First-principles data

single platinum adatom on silver (111) subjected to 3% in-plane biaxial compression by r2SCAN+rVV10 (remark: not checked against measurements) => adatom migration barrier for hopping in the most favorable direction 0.050 eV